First-principles data

The reaction O-[C3H9Si]* + Ru(acac)3 → O-Ru(acac)2* + [C3H9Si]acac (Ru(acac)3 = tris(acetylacetonato)ruthenium) at a full inhibitor layer of (dimethylamino)trimethylsilane (bound by SiMe3(NMe2) + H* → SiC3H9* + C2H7N; 2.8 per nm²) on non-crystalline SiO2 with 4.1 surface OH groups per square nanometer (1.45 nm² cell, gas at 10 Pa) was studied in transition-state theory on HSE06-D3(BJ)//r²SCAN+rVV10 (remark: not checked against measurements; crowded by its periodic images; from a constrained structure, not a true saddle; one patch of a glass that a learned potential made; the slab has a lower form; with estimated vibrations), where its log10(k/s⁻¹) from the adsorbed state at 250 °C equals -33.3.